Task: estimate the PBE result for Co1 Hf1 Pt2 Si4 (space group Pm).
Answer: average nearest-neighbor distance at the 10-coordinate Hf site 2.744 Å